GFN1-xTB (tight binding) predicts that ScB5P6 (Amm2) has a near-Fermi-level density of states (DOS, window half-width ≈ 0.4 eV) of 0.636 states/eV per atom.

RPBE predicts that NbW₃S₈ (P-6m2, no. 187) (pressure: 1.5 GPa) (remark: doubtful) has a near-Fermi-level density of states (DOS, window half-width ≈ 0.4 eV) of 0.185 states/eV per atom.

PBE gives delta3-MoN ((0001) plane strained biaxially by +1.6%) a near-Fermi-level density of states (DOS, window half-width ≈ 0.4 eV) of 0.381 states/eV per atom.

WC predicts that Ni₃TlTe₃ (P6₃/m, no. 176) has a near-Fermi-level density of states (DOS, window half-width ≈ 0.4 eV) of 0.843 states/eV per atom.

PBEsol gives WCr3O8 (Cmmm) (+0.8% biaxial strain in the (001) plane) a near-Fermi-level density of states (DOS, window half-width ≈ 0.4 eV) of 0.293 states/eV per atom, a spin polarisation near the Fermi level of 68.98 %, a maximum atom-resolved spin moment of 2.490 μB, an E_strain of 1.404 meV atom⁻¹ and a mean biaxial stress (tension positive) of 3.178 GPa.

PW91 gives Ti₂ZrNbGe₂Si₆ (C222, no. 21) ((010) plane strained biaxially by +1.6%) a near-Fermi-level density of states (DOS, window half-width ≈ 0.4 eV) of 0.297 states/eV per atom.

r²SCAN predicts that Zr₂CN (Pnma, no. 62) has a near-Fermi-level density of states (DOS, window half-width ≈ 0.4 eV) of 0.301 states/eV per atom and an E − E(Pm ordering) of 3.938 meV atom⁻¹.

AM05 gives Ni₅AuZn₆ (Pmmm, no. 47) a near-Fermi-level density of states (DOS, window half-width ≈ 0.4 eV) of 0.347 states/eV per atom.

PBEsol predicts that ordered PtNi₃Ge₀.₅Si₁.₅ (Pm, no. 6) (remark: doubtful: the average over energy may be far from the value at the Fermi level itself, and can even change the other way) has a near-Fermi-level density of states (DOS, window half-width ≈ 0.4 eV) of 0.380 states/eV per atom.

MS2 gives Ge₈Si₇C (Cm, no. 8) a near-Fermi-level density of states (DOS, window half-width ≈ 0.4 eV) of 0.047 states/eV per atom.

rev-vdW-DF2 predicts that TaMo₃Te₈ (P-6m2, no. 187) (remark: doubtful) has a near-Fermi-level density of states (DOS, window half-width ≈ 0.4 eV) of 0.272 states/eV per atom.

rev-vdW-DF2 gives WAsI (Pm, no. 6) ((001) plane strained biaxially by -3%) a near-Fermi-level density of states (DOS, window half-width ≈ 0.4 eV) of 0.512 states/eV per atom, an E_strain of 21.31 meV atom⁻¹ and a mean biaxial stress (tension positive) of -5.234 GPa.